Simulation summary

formula & symmetry & case & method & remark & result \\
\hline
thermal atomic layer deposition of Mo on Mo(110) using Mo((CH3)3CN)2(N(CH3)2)2 followed by N2O & - & doses: 10 Pa for 2 s then 100 Pa for 10 s, with 5 s purges & a mean-field microkinetic model on rev-vdW-DF2 (worse than guessing on published processes) & this model missed its lab check; the model has no sink for the precursor's carbon, so any that stays limits growth; saturation is unsure, as dense layers rebuild the surface; no growth of Mo, with solid MoO2 favoured; that may be false, as this functional puts deposition too far uphill & net growth per cycle (GPC) of Mo at 100 °C 0.00 atoms/nm²; net growth per cycle (GPC) of Mo at 200 °C 0.00 atoms/nm²; net growth per cycle (GPC) of Mo at 300 °C 0.00 atoms/nm²; net growth per cycle (GPC) of Mo at 400 °C 0.00 atoms/nm² \\
fluorinated monoclinic HfO2(001), with 7.6 bridging F per nm² & - & recoil ejection of HfF from the surface, kick along the outward normal to the group HfF as a whole with ligands that it shared with its neighbours, which has 4 Hf-O, 1 Hf-F and 1 F-Hf bonds to the surface and whose Hf lies 1.13 Å below the highest atom, 1.06 nm² cell at 0 K, one trajectory after a recoil of 14.26 eV & r²SCAN molecular dynamics & may be off, as the trajectory didn't conserve energy well & perpendicular kinetic energy E⊥ of HfF at 184.87 fs 1.05 eV; perpendicular kinetic energy E⊥ of HfF at 247.78 fs 0.56 eV \\
InGaZnO4 (amorphous, low density, 5.53 g/cm³) & - & O atom (bonded to 2 Ga and 1 Zn; 2.94 Å from the defect) at interstitial H (charge -1; as a hydroxyl; nearest metals Zn at 2.4 Å, Zn at 2.4 Å, Ga at 2.5 Å, In at 2.9 Å and Ga at 2.9 Å) & HSE06 on r²SCAN geometries & such values missed their lab check; a learned potential made the glass; metals trap two of the electrons, and in HSE06 such forms are almost never as stable as charge +1; includes a lasting rearrangement of the glass & ¹⁷O quadrupole coupling constant (C_Q) 4.50 MHz \\
α-cristobalite SiO2(101) with 4.9 single silanols per nm² & - & C atom (in C7H9O2Si; bonded to H and 2 C; one of 5 alike) of the adsorbed product of the step O-SiPh(OMe)2* + H2O → O-SiPh(OH)(OMe)* + MeOH (earlier: SiPh(OMe)3 binds at O-H and loses OMe as MeOH), coverage 0.61 per nm² & r²SCAN on r²SCAN+rVV10 geometries & the product may have lower forms & Bader atomic charge q(C) in the electronic ground state -0.04 e; net Bader charge of the core-ionized carbon atom, core-hole charge included -1.21 e; Bader electrons gained by the adsorbate upon core-hole creation (overestimates the charge transfer) 0.06; initial-state C 1s CLS range over like atoms (max − min) 0.18 eV \\
clean p(2×2) Si(100) with tilted (buckled) surface dimers and adsorbed C2H4 & - & coverage 0.85 per nm², intact & rev-vdW-DF2//r²SCAN+rVV10 & the same calculation in r2SCAN+rVV10 missed its lab check & adsorption energy (negative if bound) -2.07 eV \\
gas-phase dissociative electron attachment e⁻ + MeOH → CH3 + OH⁻ & - & parent molecule: methanol & ωB97M-V//ωB97X-D3(BJ) & not checked against measurements & thermochemical threshold at 0 K 2.19 eV \\
ruthenium (0001) bearing a complete H adlayer in the fcc positions & - & C atom (in C9H24NO3Si, which has no bond to the surface; bonded to 2 H and 2 C) of reacted (3-aminopropyl)triethoxysilane (turned into C9H24NO3Si (with H from the slab, with no bond to the surface)), coverage 0.63 per nm² & r²SCAN on r²SCAN+rVV10 geometries & other products may be lower & Bader atomic charge q(C) in the electronic ground state 0.06 e \\
clean W(110) surface & - & reaction [C2H6N]* + HfCl4 → Cl* + [C2H6N]HfCl3 at a full inhibitor layer of tris(dimethylamino)(methyl)silane (bound by SiMe(NMe2)3 → SiC5H15N2* + C2H6N*; 1.3 per nm²), 1.48 nm² cell, gas at 10 Pa & transition-state theory on optB88-vdW//r²SCAN+rVV10 & not checked against measurements; an unconfirmed saddle; with estimated vibrations & lg(k/s⁻¹) for the reaction starting from the adsorbed state, 250 °C -4.1 \\
Ni vacancy on Si-terminated fluorite NiSi2(111) & - & ideal cut, lowest-energy termination & PBEsol + transition-state theory with r²SCAN vibrations & the same calculation in r2SCAN missed its lab check on pure metals' adatoms; a lower path may exist; a lower form of the defect may exist; this ideal face wouldn't be stable in equilibrium & lg D_defect (D in cm²/s, 300 °C) -16.7 \\
CrB-type vanadium monoboride & - & - & RPBE & not checked against measurements & ħ²ω_p² (Drude, E ∥ a) 11.4 eV²; square of the intraband plasma energy along the b axis 18.6 eV²; c-axis Drude plasma energy squared 18.1 eV² \\
AlCl3 adsorbed on bare Cu(111) & - & coverage 1.14 per nm², intact & r²SCAN+rVV10 & - & shortest bond from adsorbate Al to surface Cu 2.46 Å; shortest bond from adsorbate Cl to surface Cu 2.52 Å; largest Δr(Al–Cl) upon adsorption 0.132 Å \\
Ga-doped rutile TiO2 with 2 Ga replacing Ti and 1 O vacancy per 8 formula units & - & lowest arrangement found, (110) film clamped to the lattice of SnO2, space group P1 & DFT-PBEsol & not checked against measurements; for one orientation of the dopants & ΔE_strain relative to the unstrained structure 205.5 meV per formula unit; mean biaxial stress (negative if compressive) 12.5 GPa; in-plane epitaxial strain applied through basal lattice constant a (positive for tension) 3.81 %; in-plane epitaxial strain applied through c (positive for tension) 8.21 % \\
chlorination of AlH(CH3)2* to AlH(CH3)2Cl* by adsorbed scandocene chloride leaving Cp2Sc* on the Al/Sc-terminated (111) face of Al3Sc & - & - & harmonic transition-state theory on rev-vdW-DF2 & this method missed its lab check on barriers; the path may rise further; only an estimate, as no saddle converged; further bonds break past the saddle & log10(kf/s⁻¹) at 200 °C, per site at unit coverages 6.0; log10(kf/s⁻¹) at 300 °C, per site at unit coverages 7.2; log10(kf/s⁻¹) at 400 °C, per site at unit coverages 8.0; log10 of the reverse rate constant in s⁻¹ at 300 °C, per site at unit coverages 8.0 \\
adsorbed BF3 on clean anatase-TiO2(101) & - & coverage 0.86 per nm², intact & HSE06-D3//r²SCAN+rVV10 & not checked against measurements & adsorption energy (negative if bound) -1.12 eV \\
SiClOC(CH3)(CHC(CH3)(O))* → acac* + SiCl* on the Si-terminated (011) surface of MnP-type RhSi (b < a < c) & - & acac: acetylacetonate & rev-vdW-DF2 & this method missed its lab check & transition-state energy relative to the adsorbed reactant 1.35 eV \\
elemental tantalum (Ta) & No. 229 & manganese on a tantalum site at a coherent twin boundary (CTB) on (112), after sliding sideways from the ideal structure & DFT (r2SCAN) & - & Bader charge of Mn at the site nearest the fault plane -0.21 e; dNN(Mn), site closest to fault plane 2.797 Å; Q_Bader(Mn), far from the fault -0.26 e; shortest bond length of Mn in the bulk-like region away from the fault 2.849 Å; ΔV_rel at a site remote from the fault plane -4.2 Å³ \\
gaseous SnH2(OiPr) & - & name: dihydrido(isopropoxo)tin & ωB97M-V//ωB97X-D3(BJ) & not checked against measurements & adiabatic ionization energy (AIE) 7.13 eV \\
oxygen interstitial defect in amorphous In-Ga-Zn oxide of metal composition In:Ga:Zn = 2:1:1 & - & - & DD-PBE0 & a learned potential made the glass; not checked against measurements, and a related check on crystals missed & spread (1σ) of the 0/-2 defect transition level over sites 0.21 eV; SD over sites of the (0/-2) CTL above the VBM 0.19 eV \\
Bi interstitial in a-SiO2 & - & charge -1, Fermi level at mid-gap, mean over cells' lowest sites & DD-PBE0 on r²SCAN geometries & not checked against measurements; a learned potential made the glass & incorporation energy relative to an isolated Bi atom 3.44 eV \\
tmeda adsorbed on Si-terminated CoSi2(111) precovered with 16.1 Si per nm² & - & 1.12 nm² cell, tmeda: tetramethylethylenediamine & rev-vdW-DF2 & this method missed its lab check on clean surfaces & adsorption energy E_ads (negative = bound) -1.14 eV; shift in adsorption energy vs. the clean surface (positive if weaker) 0.50 eV \\